{"compound": "zinc-blende indium(III) phosphide", "system": "pair made of antisite phosphorus on the indium sublattice and a hydrogen interstitial defect, charge +1, atom: P with 3 P at 2.26 Å, part of the defect", "method": "r2SCAN ΔSCF", "remark": "such values missed their lab check, which had only other elements; one k-point can split like atoms by about 0.3 eV", "ΔBE(P 2p) vs. defect-free bulk [eV]": 2.13, "initial-state term of ΔEB(P 2p) (defective minus perfect crystal) [eV]": 1.86, "screening contribution to the P 2p binding-energy shift with respect to the pristine crystal [eV]": 0.27}